First-principles data

When the Chevrel-phase TlMo6S8 (11-20) surface (S-terminated, with MoS beneath) is calculated with DFT (r2SCAN), the workfunction is 5.1 eV.

We ran r²SCAN with HSE06 band edges on a H interstitial defect (H_i) in orthorhombic La2NBr2F in Ibam, #72 (in the growth regime where the defect forms most readily) and found that its energy of formation for net charge +1 with the electron chemical potential at the VBM is -1.15 eV and its energy of formation for net charge -1 with the electron chemical potential at the VBM is 4.46 eV.

We ran DFT (r2SCAN) on the triclinic Ti2O(PO4)2 (010) surface in P-1, #2 (terminated by a half-occupied layer of O, with P beneath) and found that its surface relaxation Δz of the outer O atoms (relative to the slab center, outward positive) is 0.01 Å.

When a Ga vacancy defect (Vac_Ga) in orthorhombic RuGa2 in Fddd, #70 (in the growth regime where the defect forms most readily) is calculated with r²SCAN with HSE06 band edges, the energy of formation for net charge 0 with the electron chemical potential at the VBM is 1.01 eV, the energy of formation for net charge -1 with the electron chemical potential at the VBM is 1.01 eV, the energy of formation for net charge -2 with the electron chemical potential at the VBM is 1.01 eV and the energy of formation for net charge -3 with the electron chemical potential at the VBM is 1.02 eV.